DFT results

Within PBEsol on r²SCAN+rVV10 geometries, Nb in place of Zr at the 180° domain wall on (010) in polar orthorhombic (Pca21) ZrO2 (with the tetragonal pattern reversed and the polar layers in register, which is locally Pbca, charge +1, defect at (0, 0, 0) of the non-polar parent's cell, one defect per 54 Å² of wall) (remark: not checked against measurements; uncorrected for its images' field, which can attract the wall) is found to have a binding energy to the wall (positive if they attract) of -0.005 eV and a size of its energy difference between the two domains of 0.000 eV.

Within r²SCAN+rVV10, a proton bound to O at the 180° domain wall on (11-20) in R3c LiNbO3 (Y-wall geometry, charge state +1, defect at (0.875, 0.25, 0.625) in the paraelectric parent's rhombohedral setting, one defect per 82 Å² of wall area) (remark: not checked against measurements; uncorrected for its images' field, which can attract the wall) is found to have a binding energy to the wall (positive if they attract) of 0.058 eV and a size of its energy difference between the two domains of 0.000 eV.

an O vacancy at the 180° domain boundary on the (010) plane in polar Pca2₁ HfO2 (3-coordinate O site, defect at (0.25, 0.75, 0.25) of the nonpolar prototype cell, charge state 0, one per 53 Å² of a wall that preserves the tetragonal pattern and polar-layer registry) was studied in r²SCAN on r²SCAN+rVV10 geometries (remark: not checked against measurements), where its binding energy to the wall (positive if they attract) equals 0.070 eV and its size of its energy difference between the two domains equals 0.000 eV.

Within HSE06 on r²SCAN+rVV10 geometries, 180° domain wall on (100) in ferroelectric orthorhombic Pca2_1 HfO2 with Zr substituted for Hf at the wall (tetragonal order retained and polar layers in registry across the DW, defect charge 0, site (0, 0, 0) of the nonpolar reference cell, 1 defect/51 Å² of DW) (remark: not checked against measurements; the fixed cell favours places midway through a step) is found to have a binding energy to the wall (positive if they attract) of 0.004 eV.

Within LDA on r²SCAN+rVV10 geometries, the Zr_Nb point defect in R3c LiNbO3, located at the 180° domain wall with wall plane (11-20) (Y-wall geometry, charge state -1, defect at (0.5, 0.5, 0.5) in the paraelectric parent's rhombohedral setting, one defect per 82 Å² of wall area) (remark: not checked against measurements; uncorrected for its images' field, which can attract the wall) is found to have a binding energy to the wall (positive if they attract) of 0.078 eV and a size of its energy difference between the two domains of 0.004 eV.

the Nb_Li point defect in R3c LiNbO3, located at the 180° domain wall with wall plane (11-20) (Y-wall geometry, charge state +4, defect at (0.25, 0.25, 0.25) in the paraelectric parent's rhombohedral setting, one defect per 82 Å² of wall area) was studied in HSE06 on r²SCAN+rVV10 geometries (remark: not checked against measurements; a deeper place may be missing; uncorrected for its images' field, which can attract the wall), where its binding energy to the wall (positive if they attract) equals 0.083 eV.

Within r²SCAN on r²SCAN+rVV10 geometries, 180° domain wall on (100) in ferroelectric orthorhombic Pca2_1 Hf0.5Zr0.5O2 with Ce substituted for Hf at the wall (with the tetragonal pattern reversed and the polar layers in register, cations ordered in planes that alternate along c, charge 0, defect at (0, 0, 0) of the non-polar parent's cell, one defect per 51 Å² of wall) (remark: not checked against measurements; the wall slides freely from some places) is found to have a binding energy to the wall (positive if they attract) of 0.255 eV.

wurtzite AlN with Ga replacing Al at the 180° domain wall on (21-30) (an IDB* broken by a kink at every 2.5 cells, which steps forward by shifting these kinks along, carrying one defect of charge 0 on every 123 Å² of wall) was studied in r²SCAN+rVV10 (remark: not checked against measurements), where its binding energy to the wall (positive if they attract) equals 0.002 eV and its size of its energy difference between the two domains equals 0.000 eV.

Within HSE06 on r²SCAN+rVV10 geometries, Al in place of Hf paired with a vacancy of O at the 180° domain wall on (010) in polar orthorhombic (Pca21) HfO2 (with the tetragonal pattern reversed and the polar layers in register, which is locally Pbca, charge +1, defect at (0, 0, 0) and (0.25, -0.25, -0.25) of the non-polar parent's cell, 3-fold O site, one defect per 53 Å² of wall) (remark: not checked against measurements; uncorrected for its images' field, which can attract the wall) is found to have a binding energy to the wall (positive if they attract) of -0.024 eV and a size of its energy difference between the two domains of 0.346 eV.

Within LDA on r²SCAN+rVV10 geometries, wurtzite AlN with C replacing N at the 180° domain wall on (10-10) (inversion boundary IDB* with zigzag structure, defect with q = -1, periodic wall area 185 Å² per defect) (remark: not checked against measurements; uncorrected for its images' field, which can attract the wall) is found to have a binding energy to the wall (positive if they attract) of 0.028 eV and a size of its energy difference between the two domains of 0.000 eV.

Within HSE06 on r²SCAN+rVV10 geometries, 180° domain wall on (010) in ferroelectric orthorhombic Pca2_1 Hf0.5Zr0.5O2 with Gd substituted for Hf at the wall (Pbca-like DW, reversed tetragonal mode, in-register polar layers, c-layered cations, q = -1, defect at nonpolar parent position (0, 0, 0), ADW = 53 Å² per defect) (remark: not checked against measurements; uncorrected for its images' field, which can attract the wall) is found to have a binding energy to the wall (positive if they attract) of 0.057 eV and a size of its energy difference between the two domains of 0.000 eV.

Within PBEsol on r²SCAN+rVV10 geometries, wurtzite ZnO with Li replacing Zn at the 180° domain wall on (11-20) (armchair-oriented inversion boundary, net defect charge -1 e, 116 Å² of interface per defect) (remark: not checked against measurements; uncorrected for its images' field, which can attract the wall) is found to have a binding energy to the wall (positive if they attract) of 0.016 eV and a size of its energy difference between the two domains of 0.001 eV.

Sc_Al–Sc_Al pair at the 180° (11-20) domain wall in wurtzite AlN (inversion boundary with armchair geometry, one defect of charge 0 per 107 Å² of boundary, on sites (0.333, 0.667, 0) and (-0.333, 0.333, -0.5) of the nonpolar prototype cell) was studied in r²SCAN+rVV10 (remark: not checked against measurements), where its binding energy to the wall (positive if they attract) equals 0.110 eV and its size of its energy difference between the two domains equals 0.000 eV.

the Ca_Li point defect in R3c LiNbO3, located at the 180° domain wall with wall plane (11-20) (Y-wall geometry, charge state +1, defect at (0.25, 0.25, 0.25) in the paraelectric parent's rhombohedral setting, one defect per 82 Å² of wall area) was studied in PBEsol on r²SCAN+rVV10 geometries (remark: not checked against measurements; uncorrected for its images' field, which can attract the wall), where its binding energy to the wall (positive if they attract) equals 0.026 eV and its size of its energy difference between the two domains equals 0.001 eV.

180° domain wall on (010) in ferroelectric orthorhombic Pca2_1 ZrO2 with Sr substituted for Zr at the wall (opposite tetragonal-mode signs in the two domains, no polar-layer offset (locally Pbca), q = -2, defect at nonpolar parent coordinates (0, 0, 0), 54 Å² of DW per defect) was studied in HSE06 on r²SCAN+rVV10 geometries (remark: not checked against measurements; uncorrected for its images' field, which can attract the wall), where its binding energy to the wall (positive if they attract) equals 0.117 eV and its size of its energy difference between the two domains equals 0.001 eV.

Within r²SCAN on r²SCAN+rVV10 geometries, an Y_Hf–V_O pair at the 180° domain wall lying in the (100) plane of the polar o-phase (Pca2₁) of Hf0.5Zr0.5O2 (wall reversing the tetragonal pattern but preserving polar-layer alignment, cations ordered in alternating c planes, one defect pair per 51 Å² of wall, overall charge +1, nonpolar parent-cell positions (0, 0, 0) and (0.25, -0.25, -0.25), oxygen site with 3-fold coordination) (remark: not checked against measurements; the defect changes its form as the wall passes; a layer can be half reversed, so the wall's places are only nominal; a lower state, in which the wall leaves or distant rows reverse, isn't counted; the wall slides freely from some places; the wall is held partway through a step, so it depends on the defects' spacing; uncorrected for its images' field, which can attract the wall) is found to have a binding energy to the wall (positive if they attract) of 0.959 eV.